Task: estimate the r2SCAN result for the (0 1 1) facet of orthorhombic BaSn2O5 (Pnma, orthorhombic).
Answer: surface energy 0.9 J/m2

Task: estimate the HSE06 result for Ba2GaTe4 (P21/c).
Answer: theoretical least direct gap 1.09 eV and theoretical band gap with spin-orbit coupling 0.99 eV

Task: estimate the r2SCAN result for orthorhombic InSbSe3 (Pnma, orthorhombic).
Answer: electronic permittivity by r2SCAN 10.64

Task: estimate the HSE06 result for triclinic Ca4HfN4 (P-1, triclinic).
Answer: theoretical band gap 2.2 eV

Task: estimate the r²SCAN+rVV10 result for orthorhombic CsDyMgTe3 (Cmcm, orthorhombic).
Answer: bulk modulus 22 GPa

Q: What does r2SCAN give for PtZnSb (F-43m)?
A: The theoretical band gap is 0.0 eV.

Q: What does PBEsol give for CaIrCu (Imma) (compare: mixture)?
A: The volume in PBEsol is 16.70 Å³ per atom, the formation energy in PBEsol is -0.304 eV per atom and the largest moment on an atom in PBEsol is 0.00 μB.

Q: What does r2SCAN give for the (21-30) facet of hexagonal Hf5Al3C (P6_3/mcm, hexagonal)?
A: The work function is 4.5 eV.